Calculated properties

Compound; System; Functional; Remark; Kinetic energy of the slab (at 280.9 fs) [eV]
rearranged form of amorphous SiO2 with F; one impact of a neutral 50 eV Ar atom, incident along the normal, aimed at a point 0.1 Å from the highest Si atom, on a line that passes 0.89 Å from F 0.8 Å above the top and 0.10 Å from Si 0.4 Å below the top, slab at 0 K, depths below the host's highest atom, negative above it; r2SCAN molecular dynamics; "one trajectory, not a mean; a learned potential made the glass"; 11.89